Computed values

Calculations on the gas-phase reaction SeMe(nPr) → SeMe + nPr with PBE0-D3(BJ) yield a Se-L bond length in the reactant (L = leaving ligand, bound through C) of 1.953 angstrom, a total Wiberg-Mayer bond order to the leaving ligand of 0.99, a compliance-based force constant of the bond that breaks of 246 N/m, a total Bader charge of the departing ligand in the reactant complex of -0.06 e and an electronic dissociation energy with fragments kept at their geometries in the reactant of 309 kJ/mol.
Calculations on the gas-phase reaction Se(nPr)2 → Se(nPr) + nPr with PBE0-D3(BJ) yield a Se-L bond length in the reactant (L = leaving ligand, bound through C) of 1.950 angstrom, a total Wiberg-Mayer bond order to the leaving ligand of 0.99, a compliance-based force constant of the bond that breaks of 248 N/m, a total Bader charge of the departing ligand in the reactant complex of -0.07 e and an electronic dissociation energy with fragments kept at their geometries in the reactant of 309 kJ/mol.
Calculations on the gas-phase reaction SeMeCl → SeCl + Me with PBE0-D3(BJ) yield a Se-L bond length in the reactant (L = leaving ligand, bound through C) of 1.932 angstrom, a total Wiberg-Mayer bond order to the leaving ligand of 1.02, a compliance-based force constant of the bond that breaks of 261 N/m, a total Bader charge of the departing ligand in the reactant complex of -0.04 e and an electronic dissociation energy with fragments kept at their geometries in the reactant of 308 kJ/mol.
With PBE0-D3(BJ), we obtain for the gas-phase reaction Se(iPr)Cl → SeCl + iPr a Se-L bond length in the reactant (L = leaving ligand, bound through C) of 1.961 angstrom, a total Wiberg-Mayer bond order to the leaving ligand of 0.95, a compliance-based force constant of the bond that breaks of 216 N/m, a total Bader charge of the departing ligand in the reactant complex of 0.02 e and an electronic dissociation energy with fragments kept at their geometries in the reactant of 294 kJ/mol.
Calculations on the gas-phase reaction SeMe(iBu) → SeMe + iBu with PBE0-D3(BJ) yield a Se-L bond length in the reactant (L = leaving ligand, bound through C) of 1.950 angstrom, a total Wiberg-Mayer bond order to the leaving ligand of 0.99, a compliance-based force constant of the bond that breaks of 249 N/m, a total Bader charge of the departing ligand in the reactant complex of -0.07 e and an electronic dissociation energy with fragments kept at their geometries in the reactant of 311 kJ/mol.